- TiO2(100) (P42/mnm) with a tetragonal Ni3P(110) overlayer: r²SCAN+rVV10 minimum distance across the interface d_min 1.95 Å, interface dipole -0.577 eV
- orthorhombic CaZrO3(001) with a bcc Ta(110) overlayer: r²SCAN+rVV10 (remark: this method failed a lab check: work of separation) ideal work of separation 2.23 J m-2
- tetragonal AlInP2(112) [zincblende (110)] with a fcc Al(110) overlayer: r²SCAN+rVV10 minimum distance across the interface d_min 2.35 Å, interface dipole -0.568 eV
- 2D heterostructure SnO/HfS2: HSE06 with r²SCAN's spin-orbit shift theoretical energy gap of HfS2 2.01 eV, theoretical energy gap of SnO 3.96 eV
- monoclinic BiO2(100) on top of monoclinic ScAl3N4(010) [wurtzite (11-20)]: r²SCAN+rVV10 with HSE06 band edges VBO (BiO2 − ScAl3N4) -0.632 eV, CBO (BiO2 − ScAl3N4) -3.36 eV
- F-43m BN(110) on P2/c InTaO4(110): r²SCAN+rVV10 with HSE06 band edges VBO (BN − InTaO4) 1.06 eV, CBO (BN − InTaO4) 1.50 eV
- Mo(110) on LiF(001) (rock salt structure): r²SCAN+rVV10 (remark: this method failed a lab check: a work of adhesion's change between two substrates) ideal work of separation 0.360 J m-2, work of adhesion (capped at twice the metal surface energy) 0.361 J m-2, θ_c 153 °
- Ag(001) on KCl(001) (rock salt structure): r²SCAN+rVV10 interface distance d_int 3.04 Å
- Fm-3m Al(111) on R-3m Ba3As2O8(0001): r²SCAN+rVV10 (remark: this method failed a lab check: work of separation) ideal work of separation 0.332 J m-2
- monoclinic HfZrO4(001) [ferroelectric hafnia (100)] with a rhombohedral BaGeF6(10-10) overlayer: r²SCAN+rVV10 ideal work of separation 0.653 J m-2, minimum distance across the interface d_min 2.30 Å, interface dipole -0.688 eV
- Im-3m Na(110) on P-4m2 AlInP2(100) [zincblende (110)]: r²SCAN+rVV10 (remark: this method failed a lab check: work of separation) ideal work of separation 0.867 J m-2
- tetragonal Ga2AsP(112) [zincblende (110)] with a bcc Cs(110) overlayer: r²SCAN+rVV10 minimum distance across the interface d_min 3.42 Å, interface dipole -2.32 eV